According to GGA-PBEsol, Rb2AgBiCl6 (space group Fm-3m) has a volume per atom of 29.9 Å³/atom.
At the LDA level, D022 vanadium trialuminide (-1.6% [110] uniaxial strain) shows an average v_F of 2.141 10⁵ m/s.